At the r²SCAN+rVV10 level, the cubic perovskite YRh3B(211) surface shows a work function of 4.1 eV.
According to r2SCAN, the FeCoNi2(103) surface [P4/mmm] has a work function of 4.7 eV.
At the r²SCAN+rVV10 level, the Re2C(20-21) surface [P63/mmc] shows a work function of 4.9 eV.
At the PBEsol level, the ordered CaIn0.5Ga0.5(211) surface [Fm-3m] shows a work function of 3.2 eV.